First-principles data

compound	symmetry	system	theory	result
KRhS2	P-3m1	-	r²SCAN	ρ_calc 4.231 g cm⁻³; mean distance to the closest neighbouring atom 2.595 Å; lattice constant a 3.657 Å; c-axis length 6.986 Å; average distance from the K site to its 8 nearest neighbors 3.228 Å
magnesium beryllium oxide MgBe3O4	#8	-	r²SCAN	ρ_calc 2.962 g cm⁻³; mean distance to the closest neighbouring atom 1.673 Å; lattice constant a 10.35 Å; unit-cell parameter b 2.834 Å; c-axis length 4.969 Å; β (conventional cell) 117.5 deg
calcium manganese cobalt phosphide CaMnCoP2	#119	-	PBEsol	ρ_calc 5.117 g cm⁻³; mean distance to the closest neighbouring atom 2.355 Å; lattice constant a 3.795 Å; c-axis length 9.729 Å; average distance from the Ca site to its 22 nearest neighbors 3.222 Å
MoTaS2Se2	#187	-	rVV10	ρ_calc 6.688 g cm⁻³; mean distance to the closest neighbouring atom 2.534 Å; lattice constant a 3.359 Å; c-axis length 12.68 Å; average distance from the Ta site to its 6 nearest neighbors 2.499 Å
titanium manganese rhodium germanide TiMnRhGe	#216	(001) biaxial strain, ε = +1.6%	HSE06	ρ_calc 8.691 g cm⁻³; mean distance to the closest neighbouring atom 2.585 Å; shortest bond length from Ge to its first coordination sphere 2.585 Å; longest Ge bond length in the first coordination shell 2.585 Å; strain along the (001) plane normal -1.092 %
TiAg2	P6/mmm	-	r²SCAN	ρ_calc 8.619 g cm⁻³; mean distance to the closest neighbouring atom 2.694 Å; lattice constant a 4.660 Å; c-axis length 2.701 Å; min. NN distance for Ag 2.690 Å
vanadium telluride V3Te	#221	-	r²SCAN	ρ_calc 7.781 g cm⁻³; mean distance to the closest neighbouring atom 2.766 Å; lattice constant a 3.912 Å; average distance from the V site to its 12 nearest neighbors 2.766 Å
HfTa2TiN2	Pm	-	r²SCAN	ρ_calc 12.69 g cm⁻³; mean distance to the closest neighbouring atom 2.139 Å; lattice constant a 4.894 Å; unit-cell parameter b 3.026 Å; c-axis length 5.449 Å; β (conventional cell) 91.07 deg